Computed values

We ran DFT-r2SCAN on an O atom (bonded to 3 Ga; 3.59 Å from the defect) at interstitial H (charge +1; as a hydroxyl; nearest metals Ga at 2.4 Å, Zn at 2.5 Å, Ga at 3.1 Å, Ga at 3.2 Å and Ga at 3.3 Å) in a-InGaZnO (In:Ga:Zn = 1:4:1) (remark: not checked against measurements; a learned potential made the glass; includes a lasting rearrangement of the glass; without the cell's charged background, about 0.2 eV higher per unit of positive charge; with the core hole its sign may differ) and found that its initial-state O 1s core-level binding energy shift relative to the O average in the defect-free film is 0.81 eV and its initial-state contribution to the O 1s binding energy shift, referenced to the same atom with no defect present is 0.47 eV.

We ran DFT-PBEsol on B interstitial at the coincidence-site interface between Si-terminated NiSi2(111) and Ta-terminated WC-type TaN(0001) (0.88 nm² of interface per solute atom, surface cell ratio 7:12, relative rotation 10.9°, residual TaN strain -1% / -1%) (remark: the same calculation in r2SCAN missed its lab check; an idealized interface, with no sites tried inside the TaN; the fracture surfaces are metastable; the conductor would break within itself first; a host atom has crossed to the other face) and found that its change in ideal work of separation per segregant atom, Rice-Wang thermodynamic model, segregant on the NiSi2 fracture surface (negative if embrittling) is 0.30 eV.